According to PBE+D3(BJ), a magnesium-on-lithium substitution in lithium indate (LiInO2) (P4/nmm) (+1.5% biaxial strain in the (001) plane (indexed on the ordered cell), 12.5% Mg doping) has a cell parameter a of 3.374 Å, a c-axis lattice parameter of 8.381 Å, a mean distance between the dopant and its 4 nearest neighbours of 1.925 Å and a per-atom volume change ΔV/V_0 of 1.167 %.